r²SCAN run on an O vacancy holding one H in amorphous InGaZnO4 of low density (4.75 g/cm³), charge +1, with H bonded to Ga at 1.65 Å, Zn at 1.88 Å, Zn at 2.14 Å, and 2.78 Å from the nearest O (remark: a learned potential made the glass; this method's wavenumbers just missed their lab check) finished: highest harmonic wavenumber of H = 1545 cm⁻¹, Bader atomic charge of H = -0.46 e